NaYAs2O7 (C2) by PBEsol (remark: without LO-TO splitting) → highest phonon wavenumber at q = 0 (without LO–TO splitting) 884 cm^-1
SrYCuSe3 (Cmcm) by PBEsol → lowest optical phonon frequency at Γ (imaginary shown as negative) 44.58 cm^-1
Cd2CuInS4 (I-42m) by vdW-DF → formation energy per atom -0.71 eV/atom
Na2YBiO4 (P2/m), at 2.5 GPa by OFR2 → atomic volume 13.8 Å³ per atom
CaZn3S2Se2 (Amm2) by r2SCAN → density 4.189 g/cc, mean nearest-neighbour distance 2.403 angstrom, lattice parameter along the a axis 3.957 angstrom, unit cell dimension b 9.055 angstrom, length of lattice vector c 10.14 angstrom, mean Ca-site bond distance (CN = 4) 2.753 angstrom
Co7Al (Fm-3m), +1.5% uniaxial strain along [001], other dimensions held by LDA → density of states within about 0.2 eV of the Fermi energy 1.472 states/eV per atom, spin polarization near EF -61.13 %, largest atomic spin magnetic moment 1.457 μ_B
Co2PtNi (I4/mmm), -1% biaxial strain in the (100) plane by EAM (force field) → lowest optical phonon frequency at Γ (imaginary shown as negative) 150.0 cm^-1
Ti2CuAg3 (P-6m2), +0.75% biaxial strain in the (11-20) plane by HSE06 → density of states within about 0.2 eV of the Fermi energy 0.583 states/eV per atom, strain-induced change in total energy 1.206 meV/atom, average in-plane stress (tensile positive) 1.470 GPa
Hg4S3Te (R3m), on the lattice of Cd4S3Te by r2SCAN → mean nearest-neighbour distance 2.577 angstrom, mean Hg-site bond distance (CN = 4) 2.624 angstrom
TlAsTe2 (R3m) by PET-OMAD-S (machine-learned potential) → Voigt–Reuss–Hill shear modulus 15.26 GPa, VRH-averaged elastic modulus E 40.18 GPa, elastic tensor component C11 50.92 GPa, elastic tensor component C12 27.42 GPa, elastic tensor component C13 29.13 GPa, elastic tensor component C33 56.22 GPa
Ta4CO (C2/m), on the lattice of Ta4CN by r2SCAN → mean nearest-neighbour distance 2.169 angstrom, mean O-site bond distance (CN = 6) 2.226 angstrom
AuCuHgSnS4 (I-4) by HSE06 → atomic volume 22.8 Å³ per atom